Computed values

Within r2SCAN+rVV10, Rb₂MnTe₂ [Ibam] is found to have a ratio of bulk to shear moduli (K/G) of 2.70, a P-wave velocity VP of 2.65 km/s, a speed of sound (transverse waves) of 1.32 km/s, a mean sound velocity vm of 1.48 km/s, a Debye temp. of 130 K and a lower limit of lattice thermal conductivity of 0.26 W/m·K.
Within r2SCAN+rVV10, Y₂AgSb₄ [P4̄m2] (remark: metallic, and in good metals electrons carry most of the heat) is found to have a ratio of bulk to shear moduli (K/G) of 2.33, a P-wave velocity VP of 3.99 km/s, a speed of sound (transverse waves) of 2.08 km/s, a mean sound velocity vm of 2.33 km/s, a Debye temp. of 233 K and a lower limit of lattice thermal conductivity of 0.51 W/m·K.
Within DFT-r2SCAN, Zr₅CuSb₃ [P6₃/mcm] (remark: metallic, and in good metals electrons carry most of the heat) is found to have a ratio of bulk to shear moduli (K/G) of 1.70, a P-wave velocity VP of 5.31 km/s, a speed of sound (transverse waves) of 3.05 km/s, a mean sound velocity vm of 3.39 km/s, a Debye temp. of 367 K and a lower limit of lattice thermal conductivity of 0.84 W/m·K.
Cs₃Hg₂Cl₂F₅ [I4/mmm] was studied in r2SCAN+rVV10, where its ratio of bulk to shear moduli (K/G) equals 3.35, its P-wave velocity VP equals 2.85 km/s, its speed of sound (transverse waves) equals 1.32 km/s, its mean sound velocity vm equals 1.48 km/s, its Debye temp. equals 155 K and its lower limit of lattice thermal conductivity equals 0.38 W/m·K.
BaGeTeO₆ [P6̄c2] was studied in DFT-r2SCAN, where its ratio of bulk to shear moduli (K/G) equals 2.22, its P-wave velocity VP equals 5.57 km/s, its speed of sound (transverse waves) equals 2.95 km/s, its mean sound velocity vm equals 3.30 km/s, its Debye temp. equals 401 K and its lower limit of lattice thermal conductivity equals 1.1 W/m·K.
Within DFT-r2SCAN, Ca₂LaRuO₆ [P1̄] is found to have a ratio of bulk to shear moduli (K/G) of 2.25, a P-wave velocity VP of 6.56 km/s, a speed of sound (transverse waves) of 3.46 km/s, a mean sound velocity vm of 3.87 km/s, a Debye temp. of 487 K and a lower limit of lattice thermal conductivity of 1.3 W/m·K.
CrFe₂SnC [C2/m] was studied in DFT-r2SCAN (remark: metallic, and in good metals electrons carry most of the heat), where its ratio of bulk to shear moduli (K/G) equals 1.64, its P-wave velocity VP equals 5.49 km/s, its speed of sound (transverse waves) equals 3.18 km/s, its mean sound velocity vm equals 3.53 km/s, its Debye temp. equals 450 K and its lower limit of lattice thermal conductivity equals 1.2 W/m·K.
SrGeOS [Pbcm] was studied in DFT-r2SCAN, where its ratio of bulk to shear moduli (K/G) equals 1.86, its P-wave velocity VP equals 4.48 km/s, its speed of sound (transverse waves) equals 2.50 km/s, its mean sound velocity vm equals 2.79 km/s, its Debye temp. equals 297 K and its lower limit of lattice thermal conductivity equals 0.68 W/m·K.
Within DFT-r2SCAN, Zr4AuGa3 [Pmm2] (remark: metallic, and in good metals electrons carry most of the heat) is found to have a ratio of bulk to shear moduli (K/G) of 2.41, a P-wave velocity VP of 4.89 km/s, a speed of sound (transverse waves) of 2.53 km/s, a mean sound velocity vm of 2.83 km/s, a Debye temp. of 312 K and a lower limit of lattice thermal conductivity of 0.76 W/m·K.
TiNi2Al5 [I4/mmm] was studied in DFT-r2SCAN (remark: metallic, and in good metals electrons carry most of the heat), where its ratio of bulk to shear moduli (K/G) equals 1.44, its P-wave velocity VP equals 7.59 km/s, its speed of sound (transverse waves) equals 4.56 km/s, its mean sound velocity vm equals 5.04 km/s, its Debye temp. equals 628 K and its lower limit of lattice thermal conductivity equals 1.6 W/m·K.
Within DFT-r2SCAN, dissakisite CaLaMgAl₂Si₃O₁₂(OH) is found to have a ratio of bulk to shear moduli (K/G) of 1.68, a P-wave velocity VP of 7.85 km/s, a speed of sound (transverse waves) of 4.53 km/s, a mean sound velocity vm of 5.03 km/s, a Debye temp. of 682 K and a lower limit of lattice thermal conductivity of 2.0 W/m·K.
MgNi₇ [Fm3̄m] was studied in DFT-r2SCAN (remark: metallic, and in good metals electrons carry most of the heat), where its ratio of bulk to shear moduli (K/G) equals 2.07, its P-wave velocity VP equals 6.03 km/s, its speed of sound (transverse waves) equals 3.27 km/s, its mean sound velocity vm equals 3.65 km/s, its Debye temp. equals 488 K and its lower limit of lattice thermal conductivity equals 1.4 W/m·K.
Co₃Ni [I4/mmm] was studied in DFT-r2SCAN (remark: metallic, and in good metals electrons carry most of the heat), where its ratio of bulk to shear moduli (K/G) equals 2.13, its P-wave velocity VP equals 6.21 km/s, its speed of sound (transverse waves) equals 3.34 km/s, its mean sound velocity vm equals 3.73 km/s, its Debye temp. equals 504 K and its lower limit of lattice thermal conductivity equals 1.5 W/m·K.
antifluorite Li2S [Fm-3m] was studied in DFT-r2SCAN, where its ratio of bulk to shear moduli (K/G) equals 1.20, its P-wave velocity VP equals 7.35 km/s, its speed of sound (transverse waves) equals 4.61 km/s, its mean sound velocity vm equals 5.08 km/s, its Debye temp. equals 609 K and its lower limit of lattice thermal conductivity equals 1.5 W/m·K.
LiY2Ti2O5S2 [Immm] was studied in DFT-r2SCAN (remark: metallic, and in good metals electrons carry most of the heat), where its ratio of bulk to shear moduli (K/G) equals 1.89, its P-wave velocity VP equals 7.46 km/s, its speed of sound (transverse waves) equals 4.15 km/s, its mean sound velocity vm equals 4.62 km/s, its Debye temp. equals 572 K and its lower limit of lattice thermal conductivity equals 1.5 W/m·K.
HfRuPtGa [I4̄m2] was studied in DFT-r2SCAN (remark: metallic, and in good metals electrons carry most of the heat), where its ratio of bulk to shear moduli (K/G) equals 2.50, its P-wave velocity VP equals 4.74 km/s, its speed of sound (transverse waves) equals 2.42 km/s, its mean sound velocity vm equals 2.71 km/s, its Debye temp. equals 323 K and its lower limit of lattice thermal conductivity equals 0.85 W/m·K.
Within r2SCAN+rVV10, C₁₆H₁₈Cu₃N₂O₁₈P₄ [P1̄] is found to have a ratio of bulk to shear moduli (K/G) of 2.02, a P-wave velocity VP of 4.59 km/s, a speed of sound (transverse waves) of 2.51 km/s, a mean sound velocity vm of 2.80 km/s, a Debye temp. of 390 K and a lower limit of lattice thermal conductivity of 1.2 W/m·K.
Sr₂ZnPN [P2₁/m] was studied in DFT-r2SCAN, where its ratio of bulk to shear moduli (K/G) equals 1.63, its P-wave velocity VP equals 4.99 km/s, its speed of sound (transverse waves) equals 2.90 km/s, its mean sound velocity vm equals 3.22 km/s, its Debye temp. equals 343 K and its lower limit of lattice thermal conductivity equals 0.77 W/m·K.
VS [Cmcm] was studied in DFT-r2SCAN, where its ratio of bulk to shear moduli (K/G) equals 1.47, its P-wave velocity VP equals 6.49 km/s, its speed of sound (transverse waves) equals 3.88 km/s, its mean sound velocity vm equals 4.29 km/s, its Debye temp. equals 511 K and its lower limit of lattice thermal conductivity equals 1.3 W/m·K.
CaNi₂O₃(O₂) [Pmmn] was studied in r2SCAN+U, where its ratio of bulk to shear moduli (K/G) equals 2.55, its P-wave velocity VP equals 6.28 km/s, its speed of sound (transverse waves) equals 3.19 km/s, its mean sound velocity vm equals 3.57 km/s, its Debye temp. equals 454 K and its lower limit of lattice thermal conductivity equals 1.3 W/m·K.
La₂Pt₆SnB [R3̄m] was studied in DFT-r2SCAN (remark: metallic, and in good metals electrons carry most of the heat), where its ratio of bulk to shear moduli (K/G) equals 2.79, its P-wave velocity VP equals 3.87 km/s, its speed of sound (transverse waves) equals 1.91 km/s, its mean sound velocity vm equals 2.14 km/s, its Debye temp. equals 237 K and its lower limit of lattice thermal conductivity equals 0.59 W/m·K.
ZrTi4Co5 [P4/mmm] was studied in DFT-r2SCAN (remark: metallic, and in good metals electrons carry most of the heat), where its ratio of bulk to shear moduli (K/G) equals 1.92, its P-wave velocity VP equals 6.14 km/s, its speed of sound (transverse waves) equals 3.41 km/s, its mean sound velocity vm equals 3.80 km/s, its Debye temp. equals 469 K and its lower limit of lattice thermal conductivity equals 1.2 W/m·K.
FeAl₂ [Fddd] was studied in DFT-r2SCAN, where its ratio of bulk to shear moduli (K/G) equals 1.41, its P-wave velocity VP equals 7.05 km/s, its speed of sound (transverse waves) equals 4.26 km/s, its mean sound velocity vm equals 4.71 km/s, its Debye temp. equals 595 K and its lower limit of lattice thermal conductivity equals 1.6 W/m·K.
C₄H₅DyN₂O₇S [P2₁/c] was studied in r2SCAN+rVV10, where its ratio of bulk to shear moduli (K/G) equals 2.05, its P-wave velocity VP equals 4.72 km/s, its speed of sound (transverse waves) equals 2.56 km/s, its mean sound velocity vm equals 2.86 km/s, its Debye temp. equals 394 K and its lower limit of lattice thermal conductivity equals 1.2 W/m·K.